Simulation summary

Compound & System & Functional & Remark & Distance from the top atomic plane of the lower layer to the bottom atomic plane of the upper layer [Å] \\
\hline
bilayer ZnBr2 on ZrSe2 (CdI2-type, parallel, AbC AbC) & stacking written from the bottom layer up, anion sites capitalized, lattice mismatch fully accommodated by strain & rev-vdW-DF2 & not checked against measurements; sensitive to the choice of valence shells & 3.118 \\